Simulation summary

Rh4Pd2Pt2Ge8H (Pc) / a learned potential, on a structure that the potential relaxed and DFT didn't / volume of the MLFF-optimized structure without DFT optimization: 24.92 Å^3/atom / MLFF formation energy E_form of the MLFF-optimised structure without DFT re-optimisation: -0.180 eV/atom / MLP-predicted formation energy with respect to competing phases for a structure relaxed by the MLP only, without DFT: 364 meV atom⁻¹
Pt3SiAs (Cmcm) / a learned potential, on a structure that the potential relaxed and DFT didn't / volume of the MLFF-optimized structure without DFT optimization: 16.06 Å^3/atom / MLFF formation energy E_form of the MLFF-optimised structure without DFT re-optimisation: -0.332 eV/atom / MLP-predicted formation energy with respect to competing phases for a structure relaxed by the MLP only, without DFT: 238 meV atom⁻¹
LaInGe (Imma) / a learned potential, on a structure that the potential relaxed and DFT didn't / volume of the MLFF-optimized structure without DFT optimization: 25.80 Å^3/atom / MLFF formation energy E_form of the MLFF-optimised structure without DFT re-optimisation: -0.654 eV/atom / MLP-predicted formation energy with respect to competing phases for a structure relaxed by the MLP only, without DFT: 82 meV atom⁻¹
HgHf2TiS6 (P-62m) / a learned potential, on a structure that the potential relaxed and DFT didn't / volume of the MLFF-optimized structure without DFT optimization: 24.66 Å^3/atom / MLFF formation energy E_form of the MLFF-optimised structure without DFT re-optimisation: -1.429 eV/atom / MLP-predicted formation energy with respect to competing phases for a structure relaxed by the MLP only, without DFT: 75 meV atom⁻¹